Calculated properties

strontium ruthenium antimonide (SrRuSb2) (P4/nmm, #129), (100) surface, t_film = 6.5 Å
functional: r2SCAN
average distance from each atom to its closest neighbor: 2.891 angstrom
film thickness measured between the outermost atomic centers: 5.072 angstrom
minimum atomic pair distance r_min: 2.578 angstrom

strontium niobium oxide (SrNb7O9) (P4/mmm, #123), neutral missing Nb atom (site 2 of 3), 34-atom host supercell, chemical potentials taken from the elemental phases
functional: optB88-vdW
remark: doubtful: it includes the strain energy of another functional's geometry
formation energy: 3.04 eV

Ca4Co4SiGeN2 (C2/m, #12)
functional: MACE-MPA-0 (machine-learned potential)
isotropic shear modulus μ (Hill approximation): 31.84 GPa
Hill-averaged Young's modulus: 83.39 GPa
Γ-point frequency of the computational cell's topmost phonon branch: 709.6 cm⁻¹
Ca2Co2GeN–Ca2Co2SiN mixing energy (Immm endmembers as reference): -2.463 meV/atom
ν_VRH: 0.310
longitudinal sound speed in the polycrystalline material: 5.126 km/s

cesium gold carbide (CsAuC2) (P4/mmm, #123), (110) surface, t_film = 13.4 Å
functional: optB88-vdW
remark: doubtful: it includes the strain energy of another functional's geometry
γ_surf: 0.23 J/m^2

potassium scandium selenide (KScSe2) (P-3m1, #164), (10-10) surface, t_film = 13.6 Å
functional: LAK
conduction band minimum below the vacuum level: 3.06 eV

intermetallic CaMg4Rh (Pmma, #51), neutral interstitial O, 48-atom host supercell, chemical potentials taken from the elemental phases
functional: SevenNet-0 (machine-learned potential)
formation energy: -4.33 eV

Y3RhPd2InSn2(110) (Amm2, #38), t_film = 5.3 Å
functional: PBEsol
γ_surf: 1.48 J/m^2

γ-Ba4Ta2O9 (P63/m, #176), S-on-O substitution (5-fold site), site fraction 1/18
functional: ωB97X
theoretical maximum bandgap in the neighbourhood of the Fermi energy: 9.236 eV
theoretical occupied-unoccupied gap: 9.236 eV